Computed values

transition-state theory on optB88-vdW//r²SCAN+rVV10 predicts that the reaction MoF6 → MoF5* + F* at a full inhibitor layer of 3-hexyne (bound by hexyne → C6H9* + ½ H2; 3.4 per nm²) on bare W(110) (1.48 nm² cell, gas at 10 Pa) (remark: not checked against measurements; a product has no bond to the surface, and might desorb; each molecule is taken to wait as the bound ion; from a constrained structure, not a true saddle; its electronic state is in doubt; with estimated vibrations) has a log k$_{b}$ (base 10, backward reaction, s⁻¹) at 400 °C of 8.1. transition-state theory on optB88-vdW//r²SCAN+rVV10 gives the reaction MoF6 → MoF5* + F* at a full inhibitor layer of acetylacetone (enol) (bound by Hacac → C5H7O2* + ½ H2; 3.4 per nm²) on clean TiN (100) facet (1.78 nm² supercell, gas pressure 10 Pa) (remark: not checked against measurements; a product has no bond to the surface, and might desorb; each molecule is taken to wait as the bound ion; from a constrained structure, not a true saddle; its electronic state is in doubt; the top may be a constrained point on the way into the layer; with estimated vibrations) a log k$_{b}$ (base 10, backward reaction, s⁻¹) at 400 °C of -1.4.